DFT-r2SCAN gives orthorhombic FeNi3 in Imm2, orthorhombic a Fe 3d orbital occupancy per atom of 6.7, a centroid of the occupied Fe 3d PDOS (EF = 0) of -3.28 eV, a Ni 3d orbital occupancy per atom of 8.8 and a centroid of the occupied Ni 3d PDOS (EF = 0) of -2.37 eV.
DFT-r2SCAN gives monoclinic Pd2Pt4Au in C2/m, monoclinic a Pd 4d orbital occupancy per atom of 9.3, a centroid of the occupied Pd 4d PDOS (EF = 0) of -2.56 eV, a Pt 5d orbital occupancy per atom of 8.9, a centroid of the occupied Pt 5d PDOS (EF = 0) of -3.12 eV, an Au 5d orbital occupancy per atom of 9.7 and a centroid of the occupied Au 5d PDOS (EF = 0) of -4.26 eV.
DFT-r2SCAN gives cubic La12Ni6Te in Im-3, cubic a La 5d orbital occupancy per atom of 2.3, a centroid of the occupied La 5d PDOS (EF = 0) of -1.60 eV, a La 4f orbital occupancy per atom of 0.2, a centroid of the occupied La 4f PDOS (EF = 0) of -1.49 eV, a Ni 3d orbital occupancy per atom of 8.8 and a centroid of the occupied Ni 3d PDOS (EF = 0) of -2.14 eV.
r2SCAN+rVV10 gives K3SnCl6 in R-3 a K 3p orbital occupancy per atom of 6.0, a DOS-weighted average of E − E_VBM over occupied K 3p states of -12.69 eV, a Sn 5s orbital occupancy per atom of 1.5, a DOS-weighted average of E − E_VBM over occupied Sn 5s states of -5.97 eV, a Sn 5p orbital occupancy per atom of 1.6 and a Cl 3p orbital occupancy per atom of 5.6.
DFT-r2SCAN gives tetragonal Rh2MnGa in P4/mmm, tetragonal a Ga 4p orbital occupancy per atom of 2.2 and a centroid of the occupied Ga 4p PDOS (EF = 0) of -4.02 eV.
DFT-r2SCAN gives hexagonal K3InSi2O7 in P63/mmc, hexagonal a K 3p orbital occupancy per atom of 6.0, a DOS-weighted average of E − E_VBM over occupied K 3p states of -11.78 eV, an In 5s orbital occupancy per atom of 0.5, a DOS-weighted average of E − E_VBM over occupied In 5s states of -6.06 eV, an In 5p orbital occupancy per atom of 0.8 and a DOS-weighted average of E − E_VBM over occupied In 5p states of -4.02 eV.
DFT-r2SCAN gives tetragonal HfTiGa2 in I41md, tetragonal a Hf 5d orbital occupancy per atom of 3.1, a centroid of the occupied Hf 5d PDOS (EF = 0) of -1.92 eV, a Ti 3d orbital occupancy per atom of 2.8, a centroid of the occupied Ti 3d PDOS (EF = 0) of -1.17 eV, a Ga 4s orbital occupancy per atom of 1.0 and a centroid of the occupied Ga 4s PDOS (EF = 0) of -6.83 eV.
r2SCAN+U gives triclinic ThU8O18 in P-1, triclinic a U 5f orbital occupancy per atom of 2.7, a DOS-weighted average of E − E_VBM over occupied U 5f states of -1.18 eV, an O 2p orbital occupancy per atom of 4.7 and a DOS-weighted average of E − E_VBM over occupied O 2p states of -4.16 eV.
DFT-r2SCAN predicts that tetragonal BaZn6Ge2 in P4/mmm, tetragonal has a Ba 5p orbital occupancy per atom of 6.0, a centroid of the occupied Ba 5p PDOS (EF = 0) of -13.82 eV, a Zn 3d orbital occupancy per atom of 10, a centroid of the occupied Zn 3d PDOS (EF = 0) of -7.98 eV, a Ge 4s orbital occupancy per atom of 1.8 and a centroid of the occupied Ge 4s PDOS (EF = 0) of -8.55 eV.
DFT-r2SCAN predicts that YP3O9 in C2221 has an Y 4d orbital occupancy per atom of 1.1, a DOS-weighted average of E − E_VBM over occupied Y 4d states of -3.74 eV, a P 3p orbital occupancy per atom of 1.1, a DOS-weighted average of E − E_VBM over occupied P 3p states of -5.93 eV, an O 2p orbital occupancy per atom of 5.0 and a DOS-weighted average of E − E_VBM over occupied O 2p states of -3.05 eV.
r2SCAN+rVV10 gives NaI·2H2O in P-1 an O 2p orbital occupancy per atom of 5.0, a DOS-weighted average of E − E_VBM over occupied O 2p states of -4.54 eV, a H 1s orbital occupancy per atom of 0.4, a DOS-weighted average of E − E_VBM over occupied H 1s states of -7.31 eV, an I 5p orbital occupancy per atom of 5.6 and a DOS-weighted average of E − E_VBM over occupied I 5p states of -0.56 eV.
DFT-r2SCAN predicts that tetragonal SrPtAuIn2 in P4/nmm, tetragonal has a Pt 5d orbital occupancy per atom of 9.2, a centroid of the occupied Pt 5d PDOS (EF = 0) of -3.13 eV, an Au 5d orbital occupancy per atom of 9.7, a centroid of the occupied Au 5d PDOS (EF = 0) of -4.77 eV, an In 5s orbital occupancy per atom of 1.4 and a centroid of the occupied In 5s PDOS (EF = 0) of -5.70 eV.
DFT-r2SCAN predicts that tetragonal Ce4AmN5 in I4/mmm, tetragonal has a Ce 5d orbital occupancy per atom of 1.6, a centroid of the occupied Ce 5d PDOS (EF = 0) of -2.75 eV, a Ce 4f orbital occupancy per atom of 1.0, a centroid of the occupied Ce 4f PDOS (EF = 0) of -1.06 eV, an Am 6d orbital occupancy per atom of 1.4 and a centroid of the occupied Am 6d PDOS (EF = 0) of -2.64 eV.
DFT-r2SCAN gives orthorhombic Rb2AcReN4 in Pmn21, orthorhombic a Re 5d orbital occupancy per atom of 4.3, a DOS-weighted average of E − E_VBM over occupied Re 5d states of -3.95 eV, a N 2p orbital occupancy per atom of 4.1 and a DOS-weighted average of E − E_VBM over occupied N 2p states of -2.00 eV.
DFT-r2SCAN predicts that orthorhombic Ti12Sn3Bi in Pmmm, orthorhombic has a Bi 6s orbital occupancy per atom of 1.6, a centroid of the occupied Bi 6s PDOS (EF = 0) of -12.22 eV, a Bi 6p orbital occupancy per atom of 3.8 and a centroid of the occupied Bi 6p PDOS (EF = 0) of -4.02 eV.
DFT-r2SCAN predicts that rhombohedral Ti3Sb2(PO4)6 in R3, rhombohedral has a Ti 3d orbital occupancy per atom of 1.9, a DOS-weighted average of E − E_VBM over occupied Ti 3d states of -4.26 eV, a Sb 5s orbital occupancy per atom of 1.7, a DOS-weighted average of E − E_VBM over occupied Sb 5s states of -6.13 eV, a Sb 5p orbital occupancy per atom of 1.4 and a DOS-weighted average of E − E_VBM over occupied Sb 5p states of -4.30 eV.
DFT-r2SCAN gives rhombohedral Zn3ScGaO6 in R3m, rhombohedral a Ga 4p orbital occupancy per atom of 0.7, a DOS-weighted average of E − E_VBM over occupied Ga 4p states of -4.64 eV, an O 2p orbital occupancy per atom of 5.2 and a DOS-weighted average of E − E_VBM over occupied O 2p states of -2.87 eV.
r2SCAN+rVV10 predicts that monoclinic Ca2HgCl6 in C2/m, monoclinic has a Hg 5d orbital occupancy per atom of 10, a DOS-weighted average of E − E_VBM over occupied Hg 5d states of -5.04 eV, a Cl 3p orbital occupancy per atom of 5.7 and a DOS-weighted average of E − E_VBM over occupied Cl 3p states of -1.54 eV.
r2SCAN+rVV10 predicts that monoclinic ZnMnIn4S8 in Cm, monoclinic has a Zn 3d orbital occupancy per atom of 10, a DOS-weighted average of E − E_VBM over occupied Zn 3d states of -6.39 eV, a Mn 3d orbital occupancy per atom of 5.3, a DOS-weighted average of E − E_VBM over occupied Mn 3d states of -2.58 eV, an In 5s orbital occupancy per atom of 0.9 and a DOS-weighted average of E − E_VBM over occupied In 5s states of -7.03 eV.
DFT-r2SCAN gives triclinic CsRe3O6F10 in P-1, triclinic a F 2p orbital occupancy per atom of 5.5 and a DOS-weighted average of E − E_VBM over occupied F 2p states of -2.64 eV.
r2SCAN+rVV10 predicts that triclinic C6H14N4S2 in P-1, triclinic has a C 2p orbital occupancy per atom of 2.7, a DOS-weighted average of E − E_VBM over occupied C 2p states of -5.10 eV, a H 1s orbital occupancy per atom of 0.6, a DOS-weighted average of E − E_VBM over occupied H 1s states of -5.97 eV, a N 2p orbital occupancy per atom of 3.6 and a DOS-weighted average of E − E_VBM over occupied N 2p states of -5.05 eV.
DFT-r2SCAN predicts that Rb3NpO4(OH)2·3H2O in C2/c has an O 2p orbital occupancy per atom of 4.8, a DOS-weighted average of E − E_VBM over occupied O 2p states of -2.47 eV, a H 1s orbital occupancy per atom of 0.4 and a DOS-weighted average of E − E_VBM over occupied H 1s states of -6.55 eV.
DFT-r2SCAN predicts that rhombohedral CeMg2Ni9 in R-3m, rhombohedral has a Ce 5d orbital occupancy per atom of 2.9, a centroid of the occupied Ce 5d PDOS (EF = 0) of -3.10 eV, a Ce 4f orbital occupancy per atom of 1.1, a centroid of the occupied Ce 4f PDOS (EF = 0) of -1.17 eV, a Ni 3d orbital occupancy per atom of 8.9 and a centroid of the occupied Ni 3d PDOS (EF = 0) of -2.00 eV.
DFT-r2SCAN predicts that cubic VFeBeGa in F-43m, cubic has a V 3d orbital occupancy per atom of 4.0, a centroid of the occupied V 3d PDOS (EF = 0) of -2.25 eV, a Fe 3d orbital occupancy per atom of 6.9, a centroid of the occupied Fe 3d PDOS (EF = 0) of -2.31 eV, a Ga 4s orbital occupancy per atom of 0.9 and a centroid of the occupied Ga 4s PDOS (EF = 0) of -8.50 eV.
r2SCAN+rVV10 predicts that triclinic C10H10O4 in P-1, triclinic has a C 2p orbital occupancy per atom of 2.7, a DOS-weighted average of E − E_VBM over occupied C 2p states of -4.45 eV, a H 1s orbital occupancy per atom of 0.7, a DOS-weighted average of E − E_VBM over occupied H 1s states of -5.18 eV, an O 2p orbital occupancy per atom of 4.6 and a DOS-weighted average of E − E_VBM over occupied O 2p states of -3.62 eV.
DFT-r2SCAN predicts that CaAg2GaF8 in P2/m has a F 2p orbital occupancy per atom of 5.7 and a DOS-weighted average of E − E_VBM over occupied F 2p states of -3.69 eV.
DFT-r2SCAN gives cubic LaMgCuIn in F-43m, cubic a La 5d orbital occupancy per atom of 2.8, a centroid of the occupied La 5d PDOS (EF = 0) of -2.16 eV, a La 4f orbital occupancy per atom of 0.1, a centroid of the occupied La 4f PDOS (EF = 0) of -1.40 eV, a Cu 3d orbital occupancy per atom of 9.8 and a centroid of the occupied Cu 3d PDOS (EF = 0) of -2.70 eV.
DFT-r2SCAN predicts that monoclinic Ti4Zn3Al2 in C2/m, monoclinic has a Ti 3d orbital occupancy per atom of 3.1, a centroid of the occupied Ti 3d PDOS (EF = 0) of -1.47 eV, a Zn 3d orbital occupancy per atom of 9.9, a centroid of the occupied Zn 3d PDOS (EF = 0) of -7.40 eV, an Al 3p orbital occupancy per atom of 2.9 and a centroid of the occupied Al 3p PDOS (EF = 0) of -3.01 eV.
DFT-r2SCAN predicts that tetragonal Ni4S in P-421c, tetragonal has a Ni 3d orbital occupancy per atom of 8.9, a centroid of the occupied Ni 3d PDOS (EF = 0) of -1.92 eV, a S 3p orbital occupancy per atom of 4.4 and a centroid of the occupied S 3p PDOS (EF = 0) of -7.54 eV.
DFT-r2SCAN predicts that NbV4Ni4P4 in I4/m has a P 3p orbital occupancy per atom of 3.8 and a centroid of the occupied P 3p PDOS (EF = 0) of -5.51 eV.
r2SCAN+rVV10 predicts that monoclinic K2AgLaBr6 in P21/c, monoclinic has a K 3p orbital occupancy per atom of 6.0, a DOS-weighted average of E − E_VBM over occupied K 3p states of -12.42 eV, an Ag 4d orbital occupancy per atom of 9.9, a DOS-weighted average of E − E_VBM over occupied Ag 4d states of -1.78 eV, a La 5d orbital occupancy per atom of 1.7 and a La 4f orbital occupancy per atom of 0.2.
DFT-r2SCAN gives monoclinic TiPd3Zn in C2/m, monoclinic a Ti 3d orbital occupancy per atom of 2.8, a centroid of the occupied Ti 3d PDOS (EF = 0) of -2.37 eV, a Pd 4d orbital occupancy per atom of 9.3, a centroid of the occupied Pd 4d PDOS (EF = 0) of -3.44 eV, a Zn 3d orbital occupancy per atom of 10 and a centroid of the occupied Zn 3d PDOS (EF = 0) of -7.47 eV.